- monoclinic Cd2Mg4SSe2Te3 (space group No. 8): HSE06@PBE calculated energy band gap 1.9 eV
- (11-20)-oriented trigonal CdMgTe2 surface (space group No. 156), 4.6 Å thin film: LDA calculated energy band gap 2.7 eV